{"compound": "NaHf2BO6", "space_group": "P21/c, no. 14", "method": "DFT (r2SCAN)", "formation energy [eV atom⁻¹]": -3.2}
{"compound": "magnesium copper zinc silicide MgCu3ZnSi", "space_group": "R3m, no. 160", "method": "DFT (r2SCAN)", "mass density [g/cm³]": 6.41, "E_hull (compound itself excluded from the hull) [meV/atom]": 38, "cohesive energy per atom [eV atom⁻¹]": 3.40, "electronic DOS g(EF) [per eV per atom]": 0.26}
{"compound": "thallium tin tantalum oxide Tl2Sn2TaO5", "space_group": "Cmmm, no. 65", "method": "DFT (r2SCAN)", "mass density [g/cm³]": 7.18}
{"compound": "MgGeO2(OH)2", "space_group": "Cm, no. 8", "method": "HSE06+D3", "average volume per atom [Å³/atom]": 8}
{"compound": "Co-Ni-Cu compound CoNiCu", "space_group": "P-3m1, no. 164", "method": "DFT (PBEsol)", "formation energy [eV atom⁻¹]": 0.0}
{"compound": "LiSrCuSnSe4", "space_group": "I-4, no. 82", "method": "r²SCAN+rVV10", "bulk elastic modulus [GPa]": 41}
{"compound": "ordered Sc0.75In0.25N", "space_group": "Cmmm, no. 65", "method": "DFT (r2SCAN)", "mass density [g/cm³]": 5.42, "E_hull (compound itself excluded from the hull) [meV/atom]": 74, "cohesive energy per atom [eV atom⁻¹]": 5.79}
{"compound": "La-Ti-Bi compound LaTiBi", "space_group": "P4/nmm, no. 129", "system": "(111) face", "method": "DFT (r2SCAN)", "surface energy γ [J/m²]": 0.8}
{"compound": "InZr2SiN5", "space_group": "P2/c, no. 13", "method": "DFT (r2SCAN)", "mass density [g/cm³]": 5.84, "E_hull (compound itself excluded from the hull) [meV/atom]": 68, "cohesive energy per atom [eV atom⁻¹]": 5.93}
{"compound": "chalcopyrite cadmium germanium phosphide", "space_group": "I-42d, no. 122", "system": "light: lamp, lifetime: 1, gap: HSE06, bands: semilocal", "method": "AMSET (on r²SCAN's bands)", "electron mobility μn in the solar cell [cm2/V·s]": 2412.1, "μh in the photovoltaic cell [cm2/V·s]": 405.1}
{"compound": "CaMgCu4", "space_group": "F-43m", "system": "(311) surface", "method": "DFT (r2SCAN)", "surface energy γ [J/m²]": 1.1}
{"compound": "cesium strontium cadmium iodide Cs2SrCdI6", "space_group": "P21/c, no. 14", "system": "(11-1) face", "method": "r²SCAN+rVV10", "surface energy γ [J/m²]": 0.3}
{"compound": "bismuth iridium oxide BiIr2O6", "space_group": "P-31m, no. 162", "method": "hybrid DFT (HSE06)", "calculated Eg^dir [eV]": 0.81}
{"compound": "MnFe2O4", "space_group": "P3m1", "method": "r²SCAN+U+rVV10", "exfoliation energy normalised by in-plane area [meV/Å^2]": 35.3}
{"compound": "TeS7", "space_group": "P21/c, no. 14", "system": "light: 450, lifetime: 1, gap: HSE06, bands: semilocal", "method": "AMSET (on r²SCAN's bands)", "electron mobility μn in the solar cell [cm2/V·s]": 15.9, "μh in the photovoltaic cell [cm2/V·s]": 4.5}
{"compound": "BaCaGe2O6", "space_group": "P-1", "system": "no spin", "method": "DFT (r2SCAN)", "mass density [g/cm³]": 4.66, "cohesive energy per atom [eV atom⁻¹]": 5.42}